Simulation summary

Q: What does r2SCAN+rVV10 give for KCe<sub>2</sub>Se<sub>4</sub> (space group Imma)?
A: The magnetisation is 0.050 T and the spin polarisation at Fermi level is 100 %.

Task: estimate the r2SCAN meta-GGA result for BaRuIrO6 (space group P312).
Answer: hole mass (in the ab plane) 18 m_e